crystal  space group  method  result
EuH2  Pnma  r2SCAN shifted to the HSE06 gap  refractive index at long wavelengths 2.54; electronic permittivity 6.44; refractive index at 589 nm 3.55; birefringence at long wavelengths 0.109; birefringence at 589 nm 0.685; onset of direct absorption at 1 per μm 1.84 eV
C10H16BrCuN4S2  C2/c, no. 15  HSE06 hybrid DFT  calculated band gap 4.22 eV